GdTaO4 (P2/c), +3% shear strain between [010] and [100] / PET-OMat-S (machine-learned potential) (remark: without LO-TO splitting) / highest Γ-point phonon frequency: 781 1/cm